First-principles data

## Si in Fd-3m, interstitial La at the Frank partial of interstitial type, Burgers vector 1/3⟨111⟩, line along ⟨110⟩, fault plane (111), core structure: 5/7 ring, with every atom fourfold, one defect per 15.4 Å of line
r2SCAN meta-GGA results
remark: not checked against measurements
Fermi level above the bulk VBM at which the defect in the bulk changes between charge states +1 and 0: 0.43 eV
Fermi level above the bulk VBM at which the defect in the bulk changes between charge states 0 and -1: 0.70 eV

## silicon carbide (SiC) in No. 216, H_i at the C core of the Lomer edge dislocation, Burgers vector 1/2⟨110⟩, line along ⟨110⟩, glide plane (001), core structure: 5/7 ring, one defect per 12.3 Å of line
r2SCAN meta-GGA results
remark: not checked against measurements; the crystal between the cell's cores is strongly sheared
(+1/0) transition level above the bulk valence band maximum for the defect at the dislocation core: 1.18 eV
(0/-1) transition level above the bulk valence band maximum for the defect at the dislocation core: 1.62 eV
Fermi level above the bulk VBM at which the defect in the bulk changes between charge states +1 and -1: 1.30 eV

## gallium arsenide (GaAs) in No. 216, substitutional Ga on the As site at a perfect screw dislocation, Burgers vector 1/2⟨110⟩, line along ⟨110⟩, core structure: glide set, reconstructed with a double period, one defect per 16.0 Å of line
r2SCAN meta-GGA results
remark: not checked against measurements
(0/-1) transition level above the bulk valence band maximum for the defect at the dislocation core: 0.48 eV
(-1/-2) transition level above the bulk valence band maximum for the defect at the dislocation core: 0.72 eV
Fermi level above the bulk VBM at which the defect in the bulk changes between charge states +1 and 0: 0.05 eV
Fermi level above the bulk VBM at which the defect in the bulk changes between charge states 0 and -1: 0.21 eV
Fermi level above the bulk VBM at which the defect in the bulk changes between charge states -1 and -2: 0.52 eV